Computed values

manganese titanium oxide (MnTi2O5) (space group Cmcm); r²SCAN+U, with HSE06's ε∞; frequency of the highest optical mode at the Γ point (LO–TO splitting included) 845 cm^-1; static birefringence 1.03
LaGdCuTiO6 (space group P21/m); r²SCAN+U, with HSE06's ε∞; frequency of the highest optical mode at the Γ point (LO–TO splitting included) 728 cm^-1; maximum refractive index n over all polarization directions 2.24
chromium titanium oxide (Cr2Ti2O7) (space group P-1); r²SCAN+U, with HSE06's ε∞; frequency of the highest optical mode at the Γ point (LO–TO splitting included) 875 cm^-1; static birefringence 1.63
lead copper oxide (PbCu2O3) (space group Pmmn); r²SCAN+U+rVV10, with HSE06's ε∞; frequency of the highest optical mode at the Γ point (LO–TO splitting included) 670 cm^-1; summed width of the hyperbolic frequency windows 316 cm^-1
titanium vanadium oxide (TiVO4) (space group I41md); r²SCAN+U, with HSE06's ε∞; frequency of the highest optical mode at the Γ point (LO–TO splitting included) 868 cm^-1; maximum refractive index n over all polarization directions 2.64
copper metavanadate (space group P-1); r²SCAN+U, with HSE06's ε∞; frequency of the highest optical mode at the Γ point (LO–TO splitting included) 1017 cm^-1; static birefringence 1.29
manganese vanadium oxide (MnV5O12) (space group Pm); r²SCAN+U, with HSE06's ε∞; frequency of the highest optical mode at the Γ point (LO–TO splitting included) 887 cm^-1; maximum refractive index n over all polarization directions 2.90
MnTiSiO5 (space group P-1); r²SCAN+U, with HSE06's ε∞; frequency of the highest optical mode at the Γ point (LO–TO splitting included) 1049 cm^-1; static birefringence 6.90